Calculated properties

crystal	space group	functional	result
YNi4Sn2	I4/mcm	DFT-r2SCAN	electric field gradient Vzz at Y 12.1 ×10²¹ V/m²; electric field gradient asymmetry η at the yttrium nucleus 0.00; electric field gradient Vzz at Ni -1.92 ×10²¹ V/m²; electric field gradient asymmetry η at the nickel nucleus 0.10; magnitude of e²qQ/h at the Ni site 7.51 MHz; highest-frequency Ni NQR line 3.76 MHz
CaZr(SO4)3	R3c	DFT-r2SCAN	minimum sulfur–oxygen bond distance d_min 1.44 Å; minimum zirconium–oxygen bond distance d_min 2.07 Å; minimum calcium–oxygen bond distance d_min 2.29 Å
HfFeGa2	Pnma	DFT-r2SCAN	electronic density of states at the Fermi level N(EF) 0.45 per eV per atom
Al5As2PSe3	Pmm2	DFT-r2SCAN	hull distance 6 meV per atom; cohesive energy Ec 3.97 eV/atom; mass per unit volume 3.54 g/cm^3
Zr3CoIr2ZnAl2	Amm2	DFT-r2SCAN	V/N 16.7 Å³/atom
CsCaTiCl6	C2	r²SCAN+U+rVV10 shifted to the HSE06 gap	n∞ 1.65; high-frequency dielectric constant 2.71; refractive index at 589 nm 1.67; birefringence Δn at long wavelengths 0.018; optical anisotropy Δn (589 nm) 0.022; V-number 30
SrMgPd4Sb2	R-3m	DFT-r2SCAN	modulus of rigidity (G) 26.0 GPa; tensile modulus 70.1 GPa; ν 0.35; mass per unit volume 7.98 g/cm^3; bulk modulus −V(∂P/∂V) 71.8 GPa; AU 0.63
SrAu3Al2	Cmcm	DFT-r2SCAN	absorption cross section per unit volume of a small sphere in water from 400 to 700 nm 21 μm²/μm³; absorption cross section per unit volume of a small sphere in water from 700 to 1350 nm 5.9 μm²/μm³
YPd2Ge	Pnma	DFT-r2SCAN	unscreened Drude ħω_p 2.38 eV; minimum unscreened plasma energy over polarizations 1.94 eV; lowest plasmon frequency 13.24 eV; percentage of solar radiation absorbed by an opaque slab 46 %; visible transmittance T_vis at a film thickness of 10 nm 24 %; width of the photon-energy range with hyperbolic dispersion 0.00 eV
K2CeBiS4	P2/m	r²SCAN+rVV10	formation energy -1.55 eV/atom
SrMg4Au	Pmma	DFT-r2SCAN	V/N 25.6 Å³/atom
Eu3AlVS7	P63	DFT-r2SCAN	plasma energy 0.44 eV; root-mean-square Fermi velocity 0.38 ×10⁵ m/s; figure of merit ρ0λ 111 ×10⁻¹⁶ Ω m²; lowest Drude plasma frequency 0.40 eV; largest principal value of ωp 0.52 eV; ρλ product along the best axis 87.7 ×10⁻¹⁶ Ω m²
SrGaNbO5	C2/c	DFT-r2SCAN	Bader volume averaged over Sr sites 17.0 Å³; Bader volume averaged over Ga sites 8.9 Å³; Bader volume averaged over Nb sites 8.8 Å³; Bader volume averaged over O sites 14.9 Å³
PdPtZnIn	F-43m	DFT-r2SCAN	plasma energy 7.94 eV; root-mean-square Fermi velocity 10.5 ×10⁵ m/s; figure of merit ρ0λ 8.36 ×10⁻¹⁶ Ω m²
C18H14ClNO3	P21	r²SCAN+rVV10	magnitude of e²qQ/h at the Cl site 70.0 MHz; highest-frequency Cl NQR line 35.1 MHz
Y2(CO3)2(C2O4)·2H2O	Cmcm	r²SCAN+rVV10 shifted to the HSE06 gap	n∞ 1.56; high-frequency dielectric constant 2.44; refractive index at 589 nm 1.57; birefringence Δn at long wavelengths 0.046; optical anisotropy Δn (589 nm) 0.050; V-number 57
LaAu3Al	P63/mmc	DFT-r2SCAN	real relative permittivity (n² − k²) at 633 nm -7.7; imaginary part of the relative permittivity at 633 nm 17
Y2Rh5InAl2	P4/mbm	DFT-r2SCAN	electric field gradient Vzz at Y -5.96 ×10²¹ V/m²; electric field gradient asymmetry η at the yttrium nucleus 0.79; electric field gradient Vzz at In 4.34 ×10²¹ V/m²; electric field gradient asymmetry η at the indium nucleus 0.00; magnitude of e²qQ/h at the In site 81.1 MHz; highest-frequency In NQR line 13.5 MHz
RbUOsO6	Imma	DFT-r2SCAN	minimum osmium–oxygen bond distance d_min 1.88 Å; minimum uranium–oxygen bond distance d_min 2.07 Å; minimum rubidium–oxygen bond distance d_min 3.18 Å
AmPt	Cmcm	DFT-r2SCAN	absorption cross section per unit volume of a small sphere in water from 400 to 700 nm 14 μm²/μm³; absorption cross section per unit volume of a small sphere in water from 700 to 1350 nm 6.3 μm²/μm³
Ba2MgGa3	Cm	DFT-r2SCAN	mean ε2 over 800–2500 nm (interband only, no Drude term) 21
MgIrB4	Pbam	DFT-r2SCAN	real relative permittivity (n² − k²) at 633 nm 13; imaginary part of the relative permittivity at 633 nm 9.7
PaNI	R-3m	r²SCAN+rVV10 shifted to the HSE06 gap	theoretical absorption onset relative to the band gap 0.00 eV; lowest photon energy with direct absorption coefficient α_dir ≥ 10 μm⁻¹ 0.78 eV; coefficient of direct absorption for 589 nm light 11 per μm; ideal PCE at 0.5 μm absorber thickness (direct transitions only) 24.2 %
KPrGeSe4	P21	r²SCAN+rVV10	energy offset between the first and second valence bands 0.12 eV
CrMnFe2	Immm	DFT-r2SCAN	spontaneous magnetization 1.38 T; spin polarization at the Fermi level -12 %
MoTeS	R3m	DFT-HSE06	theoretical lowest direct bandgap 1.80 eV; theoretical SOC-corrected band gap 0.91 eV; theoretical minimum direct band gap with spin-orbit coupling 1.63 eV
La2PtO2	I4/mmm	DFT-r2SCAN	cohesive energy including spin-orbit coupling 6.44 eV/atom
KGdBeS3	Cmcm	r²SCAN shifted to the HSE06 gap	na(589 nm) 2.27; b-axis refractive index at 589 nm 2.12; refractive index n in the crystallographic c direction at λ = 589 nm 2.26
Rb6SeBr2Cl2	C2/m	r²SCAN+rVV10	V/N 42.8 Å³/atom
orthorhombic copper germanate	Pmma	r²SCAN+U	copper 3d occupation number per atom 9.2; centre of gravity of the occupied Cu 3d states with respect to the top of the valence band -3.07 eV; germanium 4s occupation number per atom 0.5; centre of gravity of the occupied Ge 4s states with respect to the top of the valence band -7.91 eV; germanium 4p occupation number per atom 1.0; centre of gravity of the occupied Ge 4p states with respect to the top of the valence band -4.81 eV
C22H28N2NiO10	P-1	r²SCAN+rVV10	nitrogen 2p occupation number per atom 3.5; centre of gravity of the occupied N 2p states with respect to the top of the valence band -4.82 eV; hydrogen 1s occupation number per atom 0.6; centre of gravity of the occupied H 1s states with respect to the top of the valence band -6.22 eV; nickel 3d occupation number per atom 8.3; centre of gravity of the occupied Ni 3d states with respect to the top of the valence band -1.24 eV
NbFeRh6	P4/mmm	DFT-r2SCAN	closest Rh–Rh contact distance 2.67 Å; minimum iron–rhodium bond distance d_min 2.69 Å; minimum niobium–rhodium bond distance d_min 2.71 Å